Simulation summary

In3Bi3S2Se2Te5 [Cm]
functional: r2SCAN+D3(BJ)
average bond length from Bi to its 6 closest atoms: 2.993 angstrom
average bond length from In to its 6 closest atoms: 2.966 angstrom

AgBi2PO6 [P2/m]
functional: HSE06
average bond length from Bi to its 6 closest atoms: 2.346 angstrom
average bond length from P to its 6 closest atoms: 2.266 angstrom